Computed values

| formula | system | method | remark | DH/DD at 100 °C | DH/DD at 200 °C | DH/DD at 300 °C | DH/DD at 400 °C |
|---|---|---|---|---|---|---|---|
| interstitial hydrogen in low-density amorphous InGaZnO4 (5.53 g/cm³) | structure 3, 168 atoms per cell | r2SCAN + transition-state theory | a learned potential made the glass; not checked against measurements | 1.3 | 1.3 | 1.3 | 1.3 |